SCAN predicts that CMo3NRu (space group Imm2, No. 44) (fixed TiMo3CN cell) has a calculated Eg of 0.00 eV.
PBE0+SOC predicts that Al2As6GaIn3 (space group P-4m2, No. 115) (fixed In3GaAl2Sb6 cell) (remark: doubtful: the k-mesh, or the interpolation on it, may be too coarse) has a calculated Eg of 0.58 eV.
r²SCAN gives C4NbTiW2 (space group Pmm2, No. 25) a calculated Eg of 0.00 eV.
N12 gives AuBCa (space group P-6m2, No. 187) a calculated Eg of 0.00 eV.